Simulation summary

The S-Na pair (S_O–Na_Zn) in zincite (zinc oxide) (defect charge of +3) was studied in r2SCAN meta-GGA, where its avg. Bader charge (2 Zn sites, 3.6 Å from defect center) equals 1.27 e, its O Bader charge (one atom, 4.0 Å from the defect center) equals -1.27 e, its avg. Bader charge (2 O sites, 4.1 Å from defect center) equals -1.28 e and its avg. Bader charge (2 Zn sites, 4.1 Å from defect center) equals 1.20 e.